Simulation summary

Calculations on gaseous Sn(OH)(iPr-amd) (name: (N,N'-diisopropylacetamidinato)(hydroxo)tin) with ωB97X-D3(BJ) yield a Sn–O separation of 1.997 Å, a distance from central Sn to ligand N of 2.239 Å, a N–Sn–N angle of 59 degrees and a N–Sn–O angle of 95 degrees.

Calculations on the reaction of Sn(CH3O)3(CH3) with CH3OH to form Sn(CH3O)4 and CH4 in the gas phase with ωB97X-D3(BJ) yield a r(Sn–O) for the bond formed in the first product of 1.94 Å, a Mayer bond order between the newly bonded Sn and O atoms in the first product of 0.92, a Hirshfeld partial charge on the Sn atom of the first product of 0.80 e, a d(H–C) of the new bond in the second product of 1.10 Å and a Mayer bond order (MBO) of the newly formed H–C bond in the second product of 1.00.

Calculations on TS2 for aqueous cleavage of the Sn-O bond of Sn(OH)-OSnOH (SnO cluster model) by H2O2 with its O-O bond intact (3 further explicit waters, etchant at 1 mol/L, a path on which the metal first binds the new group; at this point: Sn-O forms and H transfer) with B3LYP-D4/C-PCM yield a r(Sn–O_leaving) of 2.218 Å, an absolute value of the imaginary frequency of 541 cm^-1, a forming Sn–O bond distance of 2.732 Å and a bond angle between the attacking and departing groups of 73 degrees.

Calculations on the second intermediate in the aqueous cleavage of the Sn-O bond of Sn(OH)3-OSn(OH)3 (a cluster model of SnO2) by HF (6 further explicit waters, etchant at 1 mol/L, a path on which the metal first binds the new group; at this point: with the bond whole and a new group other than water on the metal) with B3LYP-D4/C-PCM yield a r(Sn–O_leaving) of 2.516 Å, an interatomic distance between Sn and F in the new bond of 2.007 Å and an entering group–reaction centre–leaving group bond angle of 177 degrees.